First-principles data

formula & space group & system & functional & remark & ionization potential [eV] \\
\hline
GdNbO4 & C2/c & (110) surface, 14.4 Å film & DFT-r2SCAN & - & 5.45 \\
(100) Ba2MgB2S6 surface & C2/m, no. 12 & film 5.0 angstroms in thickness & DFT-PBEsol & - & 4.24 \\
(001) MnSe2O5 surface & C2/c, no. 15 & film 12.7 angstroms in thickness & DFT (LDA) & - & 5.02 \\
(010) Ba2SiO4 surface & P2_1/m, no. 11 & film 14.2 angstroms in thickness & DFT-PBEsol & - & 5.39 \\
(001) Tl2TiCl2Br4 surface & C2/m, no. 12 & film 11.7 angstroms in thickness & HISS+SOC & - & 7.70 \\
Mo4S5Se2Te & Pm, no. 6 & freestanding sheet, number of layers: 2 & SCAN+rVV10 & doubtful & 4.91 \\
(10-10) KRhSe2 surface & P-3m1, no. 164 & film 6.6 angstroms in thickness & DFT-HSE06 & - & 4.96 \\
VSn2Se6 & C2/m, no. 12 & freestanding sheet, number of layers: 2 & HSE06+D3(BJ) & doubtful: this k-mesh is coarse for a metal & 6.10 \\
Cu2SnCl6 & R-3, no. 148 & freestanding sheet, thickness 1 layer & DFT (LDA) & - & 6.23 \\
HfTiS4 & P21 & (001) surface, 12.2 Å film & BLYP & - & 4.99 \\
(001) SrSeO4 surface & I4_1/a, no. 88 & film 12.1 angstroms in thickness & optB86b-vdW & - & 7.34 \\
(010) PtGeTe surface & Pca2_1, no. 29 & film 12.6 angstroms in thickness & DFT-HSE06 & - & 5.25 \\